Within optB88-vdW//rev-vdW-DF2, surface-bound Mo(PF3)3 on silicon-terminated tetragonal MoSi2(112) (remark: the same calculation in rev-vdW-DF2 missed its lab check) is found to have an energy of formation from Mo(s), HF(g), PH3(g) and H2(g) of -7.81 eV.

Within r2SCAN, N on O's site in amorphous Ga2O3 (at an O site originally bonded to Ga at 1.86 Å, Ga at 1.90 Å, Ga at 1.92 Å, Fermi level at the conduction band minimum, against ½N2 and ½O2) (remark: a learned potential made the glass; not checked against measurements, and a related check on crystals missed; one site in one model) is found to have a formation energy in charge state +1 of 6.06 eV and a formation energy in charge state -1 of 3.64 eV.

Within HSE06 (relaxed in HSE06), a-Ga-Zn-O (Ga:Zn = 2:1) containing an O_i defect (at a site where it rests at charge 0 as a peroxide ion, with O bonded to Ga at 1.89 Å, Ga at 2.00 Å, Zn at 2.45 Å, and O bonded to Zn at 1.97 Å, Ga at 2.07 Å, Fermi level at the conduction band minimum, against ½O2) (remark: a learned potential made the glass; not checked against measurements, and a related check on crystals missed; one site in one model) is found to have a formation energy in charge state 0 of 1.12 eV, a formation energy in charge state -1 of 0.15 eV and a formation energy in charge state -2 of -1.77 eV.

Within optB88-vdW//rev-vdW-DF2, Ti(CH3CH(CH3)O) adsorbed on Si/Ti-terminated C54-TiSi2(131) (axes a < b < c) (remark: the same calculation in rev-vdW-DF2 missed its lab check) is found to have an energy of formation from Ti(s), CH4(g), H2O(g) and H2(g) of -0.31 eV.

the chlorine-on-oxygen substitutional defect in amorphous indium-gallium-zinc oxide (In:Ga:Zn molar ratio of 1:4:1) (at an O site originally bonded to Ga at 1.88 Å, Ga at 1.89 Å, Ga at 2.00 Å, Fermi level at the conduction band minimum, against ½Cl2 and ½O2) was studied in DD-PBE0 (remark: a learned potential made the glass; not checked against measurements; one site in one model; may include the glass's own relaxation; includes a lasting rearrangement of the glass), where its formation energy in charge state +1 equals 3.20 eV.

Within optB88-vdW//rev-vdW-DF2, Ru adatom bearing a cyclic CCHCHCHCH ligand on Ru(10-15) (remark: the same calculation in rev-vdW-DF2 missed its lab check) is found to have a formation energy (reference species: Ru(s), CH4(g), H2(g)) of 4.22 eV.

Within rev-vdW-DF2, Pt(CH2)(CH3)/Pt(111) (remark: this method missed its lab check) is found to have a formation energy (reference species: Pt(s), CH4(g), H2(g)) of 1.47 eV.

Within rev-vdW-DF2, star-C4 adsorbed on Ni/Si-terminated NiSi(111) (star-C4: three bare carbon atoms around a fourth) (remark: this method missed its lab check; the surface itself rearranges) is found to have a formation energy (reference species: CH4(g), H2(g)) of 8.10 eV.